Simulation summary

Formula  Space group  Case  Functional  net Bader charge of argon [e]  Ar Bader volume [Å3]
tetragonal dititanium nitride  P4_2/mnm  Ar interstitial, energetically preferred site, Ar with 6 Ti and 6 N neighbors  r²SCAN  -0.39  14.0